Calculated properties

vacant O site near the interface of SiO<sub>2</sub> on the (001) surface of Si<sub>0.75</sub>Ge<sub>0.25</sub> strained to Si, 0.9 Å into the Si0.75Ge0.25 from interface 1, total charge 0, reaction: Si-Si + HCl → Si-Cl + H-Si; r2SCAN + harmonic transition-state theory (remark: one path at one site in one model; an end point may not be fully relaxed; more than one step, with one saddle converged; only H's modes are counted; no tunnelling; not checked against measurements); kinetic isotope effect on the forward rate, hydrogen over deuterium (at 125 °C) 3.1; kinetic isotope effect on the forward rate, hydrogen over deuterium (at 400 °C) 2.1; kinetic isotope effect on the reverse rate, hydrogen over deuterium (at 125 °C) 2.6; kinetic isotope effect on the reverse rate, hydrogen over deuterium (at 400 °C) 1.9